formula; theory; remark; result
NbC on Si(001); r2SCAN; -; interface energy 1.00 J/m²
PbZr on an Al2O3 substrate; r2SCAN; a learned potential made the glass; "work function of the parted electrode 3.96 eV; unrelaxed work of separation 0.682 J/m²"
W0.25Mo0.75Se2/MoSe2 van der Waals heterostructure; r²SCAN+rVV10 with HSE06 band edges; -; electron barrier from the lower sheet into the upper 0.0836 eV
InAs(110)/SnTe(110) interface; r²SCAN+rVV10; -; "work of separation 0.765 J/m²; shortest distance across 2.91 Å; interface dipole 0.000567 eV"
In(101)/Ni3Ge(111) interface, coincidence cell 2; r²SCAN+rVV10; -; "work of separation 2.16 J/m²; shortest distance across 2.48 Å; contact potential -1.08 eV"
BaMg2Bi2(10-11)/orthorhombic BaTiO3(010) heterojunction; r²SCAN+rVV10 with HSE06 band edges; -; "valence offset (film less substrate) 3.70 eV; conduction offset (film less substrate) 0.753 eV"
Li2PdO2(011)/RbMnF3(111) heterojunction; r²SCAN+rVV10 with HSE06 band edges; -; "valence offset (film less substrate) 0.936 eV; conduction offset (film less substrate) -1.30 eV"
Sb2S3(100)/Bi2Te2Se(0001) interface; r²SCAN+rVV10; -; "work of separation 0.222 J/m²; shortest distance across 3.55 Å; interface dipole 0.0700 eV"
Sm(0001)/YH2(111) interface; r²SCAN+rVV10; -; "work of separation 1.84 J/m²; shortest distance across 2.31 Å; contact potential 0.432 eV"
Ru5Si3(110)/Bi2Se3(0001) interface; r²SCAN+rVV10; -; "shortest distance across 2.38 Å; interface dipole -0.435 eV"
tetragonal BaTiO3(110)/CuGaSe2(110) heterojunction; r²SCAN+rVV10 with HSE06 band edges; -; "valence offset (film less substrate) -2.90 eV; conduction offset (film less substrate) -0.977 eV"
cubic CdSe(110)/Gd2O3(110) heterojunction; r²SCAN+rVV10 with HSE06 band edges; 4f levels left out; "valence offset (film less substrate) 1.73 eV; conduction offset (film less substrate) -2.27 eV"
LaFeO3(110)/BeO(0001)A heterojunction; r²SCAN+rVV10 with HSE06 band edges; -; "valence offset (film less substrate) 4.52 eV; conduction offset (film less substrate) -1.41 eV"
Sb3Ta on a ZrO2 substrate; r2SCAN; "a learned potential made the glass; this method failed a lab check: effective work function on HfO₂"; effective work function 4.53 eV
I-43d Bi4Si3O12(100) on C2/c BiVO4(010); r²SCAN+rVV10; -; "work of separation 0.697 J/m²; shortest distance across 1.93 Å; interface dipole -0.616 eV"
W(110) on Ti-ended Ti3SiC2(0001) (312 MAX structure); r²SCAN+rVV10; -; "work of separation 5.16 J/m²; work of adhesion (at most twice the metal's surface energy) 5.16 J/m²; contact angle 71.5 degrees; spacing 2.45 Å"
Co2AlSi2(01-11)/Na2S(111) interface, coincidence cell 2; r²SCAN+rVV10; -; "shortest distance across 2.35 Å; interface dipole 2.16 eV"
Ni(100)/Ca4Sb2O(001) interface; r²SCAN+rVV10; -; "shortest distance across 2.79 Å; interface dipole 2.35 eV"
Mg(OH)2/Bi2Se3 van der Waals heterostructure; HSE06 with r²SCAN's spin-orbit shift; unreliable, as it has next to no gap; "theoretical lower sheet's gap 0.915 eV; theoretical upper sheet's gap 4.69 eV"
Fm-3m K2PtCl6(100) on P-421m BaS3(001); r²SCAN+rVV10; -; "work of separation 0.243 J/m²; shortest distance across 3.25 Å; interface dipole -0.743 eV"
Ti3AlC2(0001)/hexagonal C(0001) interface; r²SCAN+rVV10; -; "work of separation 2.52 J/m²; shortest distance across 2.20 Å; contact potential 0.550 eV"
AlY on an Al2O3 substrate; r²SCAN with HSE06 band edges; "a learned potential made the glass; doubtful"; hole barrier 4.89 eV
NdB6(111)/NdSe(100) interface; r²SCAN+rVV10; -; "work of separation 1.18 J/m²; shortest distance across 2.60 Å; contact potential 1.70 eV"
Cmc21 MoP2(111) on Pnma Sb2S3(100); r²SCAN+rVV10 with HSE06 band edges; this method failed a lab check: a barrier's change between two metals on one substrate; "electron barrier 0.516 eV; hole barrier 1.27 eV"